DFT results

At the harmonic transition-state theory on RPBE//rev-vdW-DF2 level, the dissociation of CH$_3$CHCH* into CH$_3$CCH* and H* on Si-terminated hexagonal MoSi$_2$(10$\bar{1}$1) shows a log10 of the forward rate constant in s⁻¹ (200 °C) of 4.8, a log10 of the forward rate constant in s⁻¹ (300 °C) of 6.1, a log10 of the forward rate constant in s⁻¹ (400 °C) of 7.1 and a log10 of the backward rate constant in s⁻¹ (300 °C, per site at unit coverages) of 4.8.
According to harmonic transition-state theory on rev-vdW-DF2, the reaction Ir(acac)3* → Ir(CH3C(O)CC(CH3)O)(acac)2* + H* on Ir(111) precovered with 7.4 Si per nm² (1.61 nm² cell, acac: acetylacetonate) (remark: this method missed its lab check on clean surfaces' barriers; may be too fast, as any rise to the separated fragments isn't counted) has a log10 of the forward rate constant in s⁻¹ (200 °C) of 5.9, a log10 of the forward rate constant in s⁻¹ (300 °C) of 7.2, a log10 of the forward rate constant in s⁻¹ (400 °C) of 8.2 and a log10 of the reaction probability per collision from the gas (300 °C) of 0.0.
According to HSE06 ΔSCF on r2SCAN geometries, an O atom (of a hydroxyl; neighbours Zn at 2.01 Å (which has 4 O), Zn at 2.10 Å (4 O), Zn at 2.19 Å (4 O); H at 0.988 Å; 0.99 Å from the defect) at interstitial H (charge -1; as a hydroxyl; nearest metals Zn at 2.4 Å, Zn at 2.5 Å, Zn at 2.6 Å, In at 3.1 Å and Ga at 3.3 Å) in low-density a-InGaZnO$_4$ (ρ = 5.24 g/cm³) (remark: a learned potential made the glass; metals trap two of the electrons, and in HSE06 such forms are almost never as stable as charge +1; includes a lasting rearrangement of the glass; without the cell's charged background, about 0.2 eV higher per unit of positive charge) has a core-level O 1s binding-energy shift (relative to its element's mean in the defect-free film) of 0.98 eV.
At the r2SCAN+rVV10 level, O-deficient, N-doped tetragonal HfO$_2$ (P42/nmc) with 3.12% N on anion sites and 1.56% compensating vacancies on O sites (pseudomorphic to the polar phase's (111) plane biaxially strained by -2%, adopting its own minimum-energy orientation, Hf$_{32}$O$_{61}$N$_2$ cell) (remark: the tetragonal cell is distorted, and is tetragonal only on average) shows a mean Born effective charge of Hf of 5.18 e, a mean Born effective charge of O of -2.61 e and a mean Born effective charge of N of -3.23 e.
At the PBE0-D3(BJ)//ωB97X-D3(BJ) level, dissociative electron attachment to gas-phase CFCl$_2$ yielding CFCl⁻ + Cl (remark: not checked against measurements) shows a thermochemical threshold energy at 0 K of 1.66 eV.
At the r2SCAN + Boltzmann transport with a constant mean free path level, Ba1 P2 Ru2 (I4/mmm, #139) (geometry optimized at the r²SCAN level) (remark: this method missed its lab check) shows an ordinary weak-field Hall coefficient at 295 K (negative if electron-like) (field along a) of 4.34 ×10⁻¹⁰ m³/C, an ordinary weak-field Hall coefficient at 295 K (negative if electron-like) (field along c) of -2.04 ×10⁻¹⁰ m³/C and an ordinary weak-field Hall coefficient at 295 K (negative if electron-like) (averaged over directions) of 2.22 ×10⁻¹⁰ m³/C.
According to HSE06 (partly with r2SCAN force constants) + T-matrix and Boltzmann transport, the point defect $\mathrm{In_{Ga}}$ in alpha-gallium(III) oxide (R$\bar{3}$c, #167) (charge state 0, 1×10²⁰ defects per cm³) (remark: the same calculation in r2SCAN missed its lab check) has a mean phonon-defect scattering rate from the force-constant change alone (1.5 THz) of 0.15 ns⁻¹, a mean phonon-defect scattering rate from the force-constant change alone (2 THz) of 0.53 ns⁻¹, a mean phonon-defect scattering rate from the force-constant change alone (3 THz) of 3.9 ns⁻¹, a mean phonon-defect scattering rate from the force-constant change alone (4 THz) of 18 ns⁻¹, a mean phonon-defect scattering rate from the force-constant change alone (6 THz) of 11 ns⁻¹ and a mean phonon-defect scattering rate from the force-constant change alone (8 THz) of 33 ns⁻¹.
At the r2SCAN ΔSCF on r2SCAN+rVV10 geometries level, a C atom (bonded to 3 H and In; C-In 2.16 Å) of intact adsorbed InMe3 on bare m-HfO$_2$($\bar{1}$11) surface (adsorbed at a surface density of 0.76 × 10¹⁴ per cm²) (remark: not checked against measurements) shows a core-level C 1s binding-energy shift (relative to C bonded to 3 H and In in gaseous InMe3) of -0.76 eV, an initial-state part of the C 1s shift (relative to C bonded to 3 H and In in gaseous InMe3) of 0.13 eV and a final-state (screening) part of the C 1s shift (relative to C bonded to 3 H and In in gaseous InMe3) of -0.89 eV.
At the B3LYP-D4/C-PCM with 12 explicit outer waters level, [B(H$_3$SiO$_4$)(OH)$_3$]⁻ in aqueous solution (tetrahedral, singlet, ligand bound by 1 O, protonated at O ×3; ligand, in any protonation state: silicate) shows a mean bond length from B to the ligand's O of 1.476 Å, a mean bond length from B to hydroxide of 1.480 Å, a number of hydrogen bonds donated to the outer waters of 5 and a number of hydrogen bonds accepted from the outer waters of 6.
At the r2SCAN+rVV10 level, the reaction Mo(PhEt)2 → C16H19Mo* + H* (by C-H scission; Mo(PhEt)2 = bis(ethylbenzene)molybdenum) at a full inhibitor layer of butanal (bound by butanal → C4H7O* + ½ H2; 5.9 per nm²) on clean Mo(110) (lateral cell area: 1.54 nm²) (remark: an unconfirmed saddle) shows a Bader charge of the reacting C atom at the transition state of -0.24 e and a Bader charge of the reacting H atom at the transition state of -0.29 e.
According to transition-state theory on r2SCAN+rVV10, the reaction GeH4(g) + H* → GeH3* + H2(g) (exchange with a surface group; the molecule's Ge atom gives one of its own H atoms to the leaving group, and takes the surface's) at a surface Ge atom on H/Ge(001)-(2×1) (2.56 nm² slab cell) (remark: not checked against measurements; a lower path may exist) has a log10 of the rate of crossing the barrier in s⁻¹ (from the gas at 1 Torr, per free site, 300 °C) of -11.6, a log10 of the rate of crossing the barrier in s⁻¹ (from the gas at 1 Torr, per free site, 400 °C) of -9.2, a log10 of the rate of crossing the barrier in s⁻¹ (from the gas at 1 Torr, per free site, 500 °C) of -7.3, a log10 of the rate constant of crossing the barrier in s⁻¹ (from the adsorbed state, 300 °C) of -3.9 and a log10 of the rate constant of crossing the barrier in s⁻¹ (from the adsorbed state, 400 °C) of -1.3.
At the r2SCAN+rVV10 level, Ru(0001) slab, initially bare, with S surface coverage of 1.3 atoms per square nanometre (lateral cell area of 0.76 nm²) shows a number of broken back bonds in the cell of 0.0.